A Sb substitutional on Si (next to 3 Co, 5 Hf and 1 Si) in hafnium cobalt silicide Hf3CoSi3 in No. 12 (16.7% Sb) was studied in LAK (remark: doubtful: the average over energy may be far from the value at the Fermi level itself, and can even change the other way), where its average DOS within approximately ±0.4 eV of the Fermi level equals 0.426 states/eV per atom.
The neutral Rh vacancy (10-fold site) in Hf-Rh-Sn compound HfRhSn in No. 190 (36-atom cell) was studied in GGA-PBEsol, where its average DOS within approximately ±0.4 eV of the Fermi level equals 0.382 states/eV per atom.
Within OFR2, Sr2Ag2PBi in No. 156 is found to have an average DOS within approximately ±0.4 eV of the Fermi level of 0.106 states/eV per atom.
Ca3Sn in P63/mmc was studied in r²SCAN, where its average DOS within approximately ±0.4 eV of the Fermi level equals 0.379 states/eV per atom.
Within HSE, a Ge substitutional on Nb in L12 Ru3Nb (25% Ge) is found to have an average DOS within approximately ±0.4 eV of the Fermi level of 0.789 states/eV per atom.
Within r²SCAN, ScFe4Si2 in P42/mnm is found to have an average DOS within approximately ±0.4 eV of the Fermi level of 0.745 states/eV per atom, a spin polarisation near the Fermi level of -14.69 % and a highest spin moment of any atom of 1.926 Bohr magnetons.
Within HISS, C15 NbCr2 in Fd-3m is found to have an average DOS within approximately ±0.4 eV of the Fermi level of 0.573 states/eV per atom.
A neutral Al self-interstitial in La-Ag-Al compound LaAg2Al3 in No. 191 (36-atom cell) was studied in r2SCAN+SOC, where its average DOS within approximately ±0.4 eV of the Fermi level equals 0.335 states/eV per atom.
Within r²SCAN, Pt5Se9Te in P3m1 is found to have an average DOS within approximately ±0.4 eV of the Fermi level of 0.241 states/eV per atom.
Within N12, neutral N on the Al site (next to 4 C) in NbAlCN in No. 156 (36-atom cell) is found to have an average DOS within approximately ±0.4 eV of the Fermi level of 0.195 states/eV per atom.
Within r²SCAN, neutral Ir on the Ti site in Al2CuNiIr2Ti2 in No. 115 (32-atom cell) is found to have an average DOS within approximately ±0.4 eV of the Fermi level of 0.576 states/eV per atom.
The neutral Ta vacancy in Ta-Pd compound Ta2Pd in No. 69 (27-atom cell) was studied in optB86b-vdW, where its average DOS within approximately ±0.4 eV of the Fermi level equals 0.787 states/eV per atom.
Within MS-B86bl, Ta3W2Mo in P3m1 is found to have an average DOS within approximately ±0.4 eV of the Fermi level of 0.725 states/eV per atom.
AlTa2C MAX phase was studied in r2SCAN+SOC, where its average DOS within approximately ±0.4 eV of the Fermi level equals 0.302 states/eV per atom.
Zr2ZnSi in C2 was studied in SOGGA, where its average DOS within approximately ±0.4 eV of the Fermi level equals 0.664 states/eV per atom.
Within GGA-PBEsol, the neutral La vacancy in La-Ag-Zn compound LaAgZn2 in No. 225 (32-atom cell) is found to have an average DOS within approximately ±0.4 eV of the Fermi level of 0.560 states/eV per atom.